We ran our DFT code (rVV10) on the CAN-structured SiO2 molecular sieve under 3 bar at 445 K (SF6/N2 mixture with 10% SF6, desorption pressure 0.02 bar) and found that its working capacity Δq is 0.211 mmol/g and its fraction desorbed is 19.4 %.
We ran VASP (PBE-D3) on the CAN-structured AlPO4 molecular sieve under 1.8 bar at 293 K (CF4/N2 mixture with 10% CF4, desorption pressure 0.02 bar) and found that its working capacity Δq is 0.215 mmol/g.